BaCaCdSb2 (Cmc21) by r²SCAN+rVV10 -> average Bader volume of Ba 30.5 Å3, average Bader volume of Ca 15.1 Å3, average Bader volume of Cd 25.2 Å3, average Bader volume of Sb 46.6 Å3
Sr2MgPd3Sn4 (P-4m2) by r2SCAN -> average Bader volume of Sr 20.0 Å3, average Bader volume of Mg 7.3 Å3, average Bader volume of Pd 25.7 Å3, average Bader volume of Sn 29.0 Å3
Au₃Sb (Pmmn, #59) by r2SCAN -> average Bader volume of Au 20.5 Å3, average Bader volume of Sb 20.7 Å3
PPtSr (Pmc2₁, #26) by r2SCAN -> average Bader volume of Sr 18.2 Å3, average Bader volume of Pt 25.4 Å3, average Bader volume of P 21.7 Å3